First-principles data

compound; symmetry; case; functional; remark; result
Mg3SiN; Pm-3m; -; DFT-PBEsol; -; "shear modulus 48 GPa; Young's modulus 121 GPa"
Al4AgSb3Te2; I-4m2; -; DD-r2SCANH with spin-orbit coupling; -; excess of the least direct gap over the band gap by DD-r2SCANH 0.00 eV
HfRaO3; Pm-3m; -; DFT-r2SCAN; -; electronic permittivity by r2SCAN 4.40
In2Cu2Pd5; Cmcm; -; DFT-r2SCAN; -; volume 15.2 Å³ per atom
TaTiNdO6; Pna21; -; DFT-HSE06; 4f levels left out; calculated least direct gap 4.72 eV
AlZnCu2; P4/mmm; -; DFT-r2SCAN; -; formation energy -0.18 eV per atom
Ga2InN3; Cc; -; r2SCAN+rVV10; -; "shear modulus 87 GPa; Young's modulus 225 GPa"
In9Ni2K; P6/mmm; (10-10) surface plane, non-spin-polarized; DFT-r2SCAN; -; work function 3.57 eV
IrZrMg2; Fm-3m; -; DFT-r2SCAN; -; "width of the hyperbolic range of photon energy 0.00 eV; chroma C* 27; lightness L* 86; redness a* -1; yellowness b* 27; least plasma energy over polarisations 4.42 eV"
W4Ta3B2; Cmmm; (131) surface plane; DFT-r2SCAN; -; work function 4.40 eV
Zr9Mg3C2N10; P-3m1; -; DFT-r2SCAN; -; "shear modulus 178 GPa; Young's modulus 427 GPa"
Cd2MgCaTe4; Pmn21; -; DFT-HSE06; -; calculated band gap 2.36 eV
SiSF8; R3m; -; the Bethe-Salpeter equation for an X-ray absorption spectrum (on r2SCAN's bands); -; cross-section at the first peak of the S K edge by the Bethe-Salpeter equation 1.45 Mb
Ga2BeSe4; I-4; -; r2SCAN+rVV10; -; "shear modulus 35 GPa; Young's modulus 86 GPa"
rock-salt CaO; Fm-3m; -; PBE0; -; magnetic moment 0.00 μB per atom
Mg9Y; Cmmm; -; DFT-r2SCAN; -; formation energy -0.03 eV per atom
HfZrO4; Cmmm; -; DFT-r2SCAN; -; calculated least direct gap 4.20 eV
GaSCl; Pnnm; (010) surface plane; r2SCAN+rVV10; -; ionization energy 7.96 eV
Sn6In6CdCs6; R-3; -; DFT-r2SCAN; -; "density 4.83 g/cm³; cohesive energy 2.29 eV/atom"
ZrMg2H6; P-3m1; non-spin-polarized; DFT-r2SCAN; -; formation energy -0.35 eV per atom
Ga2BeGeN4; I-4; -; r2SCAN+rVV10; -; magnetic moment 0.00 μB per atom
β-MnO2; -; -; DFT-HSE06; -; magnetic moment 0.00 μB per atom
half-Heusler NiTiSb; -; -; DFT (LDA); -; magnetic moment 0.00 μB per atom
Be11Zn3S13; P1; temperature: 300; DFT-r2SCAN; -; "mean lattice thermal conductivity with one isotope of each element at 300 K by the Boltzmann equation in r2SCAN 18.60 W/(m K); share of the heat-carrying phonons' scattering that is by four-phonon collisions at 300 K by the Boltzmann equation in r2SCAN 8.2 %; free path beyond which half of the heat is carried at 300 K by the Boltzmann equation in r2SCAN 34.5 nm"